ScNi₄Cu [F-43m], at 4 GPa
functional: DFT (PBEsol)
N(E) within ~0.2 eV of EF: 1.015 states/eV per atom